Calculated properties

| Formula | System | Functional | Remark | E − E(AbA BcB) [meV per unit cell] | Distance from the top atomic plane of the lower layer to the bottom atomic plane of the upper layer [angstrom] | Potential step (top vacuum minus bottom vacuum) [mV] | Interlayer shear mode frequency in the rigid-layer approximation [cm^-1] | Layer-breathing phonon frequency with the layers treated as rigid [cm^-1] |
|---|---|---|---|---|---|---|---|---|
| bilayer of H-MoSTe (S-Mo-Te from the bottom) in AbA CaC stacking | site order: bottom to top, uppercase = anion | LDA | not checked against measurements; rough, as the gap is nearly or fully closed | 25.33 | 3.166 | 2565.8 | 16.3 | 30.2 |